DFT results

- strontium gadolinium hydride SrGdH4 (P4/mmm, tetragonal): DFT (r2SCAN) computed band gap Eg 0.00 eV
- nickel chloride NiCl2 (R-3m, rhombohedral): hybrid DFT (HSE06) computed smallest direct band-gap energy Eg,dir 4.37 eV, crystal density 3.07 g/cm3; vs experimental value: band gap 4.7 eV, density 3.51 g/cm³ (hexagonal)
- calcium zinc phosphide CaZn2P2 (P-3m1, trigonal): a fit to the RPA's screening (on r2SCAN's bands) inverse range of the dielectric screening 1.29 Å⁻¹
- rubidium gallium aluminum fluoride Rb2GaAlF6 (Fm-3m, cubic): TASK computed TASK lowest direct band gap minus fundamental band gap 0.14 eV